Computed values

compound & case & functional & remark & result \\
\hline
reaction Al(acac)* → Al* + acac* on Al/Ir-terminated IrAl(110) & acac: acetylacetonate & rev-vdW-DF2 & - & Al-O bond length in the transition state (breaking bond) 3.12 Å; magnitude of the TS imaginary frequency with the slab atoms held fixed 109 cm^-1; Bader charge on the adsorbate in the transition state (net) 0.35 e; zero-point energy correction to the forward activation energy -0.07 eV \\
dissociation AlH$_{2}$(acac)* → AlH$_{2}$* + acac* on the Al/Sc-terminated Al$_{3}$Sc(111) surface & acac: acetylacetonate & rev-vdW-DF2 & - & Al-O bond length in the transition state (breaking bond) 2.36 Å; magnitude of the TS imaginary frequency with the slab atoms held fixed 109 cm^-1; Bader charge on the adsorbate in the transition state (net) -2.56 e; zero-point energy correction to the forward activation energy -0.05 eV \\
the reaction Al(CH3CH(CH2)CH3)(dmap)* → Al(CH3CH(CH2)CH3)* + dmap* on Al/Ni-terminated NiAl(110) & dmap: 1-dimethylamino-2-propoxide & rev-vdW-DF2 & the saddle has no imaginary mode on a rigid slab; a much lower path may exist; DFT didn't follow the whole path & Al-O bond length in the transition state (breaking bond) 2.60 Å; Bader charge on the adsorbate in the transition state (net) -0.09 e; zero-point energy correction to the forward activation energy -0.05 eV \\
decomposition of adsorbed Al(acac) to adsorbed Al and adsorbed acac on the (321) surface of molybdenum & acac: acetylacetonate & rev-vdW-DF2 & the saddle has no imaginary mode on a rigid slab; DFT didn't follow the whole path & Al-O bond length in the transition state (breaking bond) 2.03 Å; Bader charge on the adsorbate in the transition state (net) -0.88 e; zero-point energy correction to the forward activation energy -0.07 eV \\
reaction Al(dmap)(CH3)* → Al(CH3)* + dmap* on Al-terminated θ-CuAl2(001) & dmap: 1-dimethylamino-2-propoxide & rev-vdW-DF2 & the surface itself rearranges & Al-O bond length in the transition state (breaking bond) 2.81 Å; magnitude of the TS imaginary frequency with the slab atoms held fixed 62 cm^-1; zero-point energy correction to the forward activation energy -0.03 eV \\
the reaction AlH2(acac)* → AlH2* + acac* on Ru(0001) & acac: acetylacetonate & rev-vdW-DF2 & - & Al-O bond length in the transition state (breaking bond) 2.43 Å; magnitude of the TS imaginary frequency with the slab atoms held fixed 135 cm^-1; Bader charge on the adsorbate in the transition state (net) -0.15 e; zero-point energy correction to the forward activation energy -0.12 eV \\
reaction Al(dmap)(CH3)* → Al(CH3)* + dmap* on Cu(111) & dmap: 1-dimethylamino-2-propoxide & rev-vdW-DF2 & the saddle has no imaginary mode on a rigid slab; DFT didn't follow the whole path & Al-O bond length in the transition state (breaking bond) 2.90 Å; Bader charge on the adsorbate in the transition state (net) 0.36 e; zero-point energy correction to the forward activation energy -0.04 eV \\
surface reaction Al(CH$_{3}$O)I$_{2}$_ads → AlI$_{2}$_ads + CH$_{3}$O_ads on Al$_{3}$Ta(110), Al termination & - & rev-vdW-DF2 & a stray imaginary mode, so a lower structure may lie near & Al-O bond length in the transition state (breaking bond) 2.65 Å; magnitude of the TS imaginary frequency with the slab atoms held fixed 181 cm^-1; Bader charge on the adsorbate in the transition state (net) -1.30 e; zero-point energy correction to the forward activation energy -0.04 eV \\
the reaction Al(acac)Cl* → AlCl* + acac* on Al/Co-terminated CoAl(110) & acac: acetylacetonate & rev-vdW-DF2 & DFT didn't follow the whole path & Al-O bond length in the transition state (breaking bond) 3.02 Å; magnitude of the TS imaginary frequency with the slab atoms held fixed 16 cm^-1; Bader charge on the adsorbate in the transition state (net) -1.05 e; zero-point energy correction to the forward activation energy -0.03 eV \\
transfer of one CH₃CH(CH₃)O ligand from adsorbed Al(CH₃CH(CH₃)O)Cl₂ to the Al-terminated γ-TiAl(110) surface to leave adsorbed AlCl₂ & - & rev-vdW-DF2 & - & Al-O bond length in the transition state (breaking bond) 2.59 Å; magnitude of the TS imaginary frequency with the slab atoms held fixed 208 cm^-1; Bader charge on the adsorbate in the transition state (net) -1.61 e; zero-point energy correction to the forward activation energy -0.04 eV \\
reaction Al(acac)Cl* → AlCl* + acac* on Al-terminated RuAl(100) & acac: acetylacetonate & rev-vdW-DF2 & - & Al-O bond length in the transition state (breaking bond) 3.17 Å; magnitude of the TS imaginary frequency with the slab atoms held fixed 51 cm^-1; Bader charge on the adsorbate in the transition state (net) -1.61 e; zero-point energy correction to the forward activation energy -0.05 eV \\
reaction Al(CH3CH(CH3)O)(N(CH3)2)2* → Al(N(CH3)2)2* + CH3CH(CH3)O* on Al-terminated Al3Ti(110) & - & rev-vdW-DF2 & - & Al-O bond length in the transition state (breaking bond) 2.85 Å; magnitude of the TS imaginary frequency with the slab atoms held fixed 159 cm^-1; zero-point energy correction to the forward activation energy -0.04 eV \\